First-principles data

Q: What does r2SCAN+D3(BJ) give for 2H-TaSe₂ (strained +3.38% in shear between [1-100] and [0001])?
A: The density of states within about 0.2 eV of the Fermi energy is 0.781 states/eV per atom, the strain energy is 0.692 meV/atom and the shear component of the stress tensor is 0.282 GPa.

Q: What does SCAN give for B2 PdCu (Pm-3m) (-1.5% biaxial strain in the (111) plane)?
A: The density of states within about 0.2 eV of the Fermi energy is 0.835 states/eV per atom, the average electron speed at the Fermi level is 3.451 10⁵ m/s, the strain energy is 8.056 meV/atom and the mean in-plane stress (negative in compression) is -5.835 GPa.

Task: estimate the PBEsol result for Sc2SbTe (R3m).
Answer: density of states within about 0.2 eV of the Fermi energy 0.662 states/eV per atom, average electron speed at the Fermi level 3.005 10⁵ m/s, isotropic shear modulus μ (Hill approximation) 37.55 GPa, Young's modulus (Voigt–Reuss–Hill average) 95.41 GPa, Drude plasma energy ħω_p averaged over directions 2.898 eV and bare in-plane plasma frequency ωp,ab 3.249 eV

Task: estimate the LDA result for tetragonal ordered NbW₀.₅Mo₀.₅ (#99).
Answer: density of states within about 0.2 eV of the Fermi energy 0.563 states/eV per atom and average electron speed at the Fermi level 7.728 10⁵ m/s